Calculated properties

Formula; Space group; System; Functional; Result
WRu8; I4/mmm; +3% shear strain between [001] and [110]; PET-OMAD-S (machine-learned potential); "strain energy 8.249 meV per atom; shear stress τ 6.460 GPa"
VPt3Se6Te2; P3m1, trigonal; -2% uniaxial strain along [11-20]; r2SCAN+D3(BJ); "DOS spin polarization near EF 44.44 %; largest atomic spin magnetic moment 1.824 μB; strain energy -1.418 meV per atom; tension-positive uniaxial stress -1.467 GPa"
LiCu3; Pm-3m, cubic; on the lattice of AuCu3; rev-vdW-DF2; "Poisson's ratio (Hill) 0.293; longitudinal acoustic velocity (polycrystalline average) 3.775 km/s; polycrystalline transverse sound velocity 2.041 km/s; θD from elastic constants 286.8 K"
ScSbSe3; -; ultrathin sheet, -0.8% biaxial strain in its plane; DFT (PBEsol); "direction-averaged hole mass mh (harmonic mean) 0.374 m0; strain energy 1.242 meV per atom; average in-plane stress (tensile positive) -0.817 N/m"